Li2AgInCl6 [R3], neutral Li vacancy (site 1 of 2), 30-atom cell, from the pure elements by HSE06 hybrid DFT (remark: doubtful: it includes the strain energy of another functional's geometry) → formation energy 4.67 eV
SnSi7C2 [Cm], neutral Si vacancy (site 2 of 7), 30-atom cell by rev-vdW-DF2 → density of states within about 0.4 eV of the Fermi level 0.109 states/eV per atom
Y2Mg [P4/mmm, #123], (110)-oriented surface, d_slab = 5.2 Å by r2SCAN meta-GGA → density of states within about 0.2 eV of the Fermi level 1.456 states/eV per atom
La5NS4 [I4/mmm, #139] by WC → density of states within about 0.2 eV of the Fermi level 0.454 states/eV per atom
InAu2Ni2 [C2/c, #15], substitutional lead on the indium site, 1 out of 6 by MACE-MPA-0 (machine-learned potential) → substitution energy 0.81 eV
CuSrGe [I41md, #109], (110)-oriented surface, d_slab = 4.6 Å by SevenNet-0 (machine-learned potential) → surface energy 0.65 J/m2
Zn2Ni2Ge, film with its surfaces parallel to the (10-10) planes, ~14 Å thick, indexed on the ordered crystal's axes, outermost Ni replaced by Pt by DFT (PBEsol) → mean distance to the nearest neighbour 2.392 Å, height between the outermost atoms 12.64 Å, distance from a replaced site to the nearest atom of the rest of the film 2.376 Å
Ru3Ir2NiAl2 [P4/mmm] by r2SCAN+rVV10 → density of states within about 0.2 eV of the Fermi level 0.673 states/eV per atom
Ba2Zn2Al [C2/m], Mg substituting for Zn (9-fold site), 1 in 12 by DFT (PBEsol) → substitution energy 0.46 eV
TiZr2Se6, isolated sheet by DFT-LDA → ionization energy 5.64 eV
TaBiCa2O6 [R-3, #148], neutral interstitial oxygen, 30-atom supercell, referenced to the pure elements by HSE06 hybrid DFT (remark: doubtful: the cells may differ in a second way, such as a distortion that only some of them made, so their differences needn't come from the stated change) → formation energy 0.43 eV
GaCd2AgS4 [I-42m, #121] by PET-OMAD-S (machine-learned potential) → shear modulus (Hill average) 19.54 GPa, Young's modulus (Hill average) 53.15 GPa, elastic constant C11 80.00 GPa, elastic constant C12 56.64 GPa, elastic constant C13 55.40 GPa, elastic constant C33 76.57 GPa